First-principles data

SevenNet-0 (machine-learned potential) run on Cd6ZnS2Se5 (R3m), neutral cadmium monovacancy (VCd) (site 1 of 6), 42-atom cell, from the pure elements finished: defect formation energy = 2.71 eV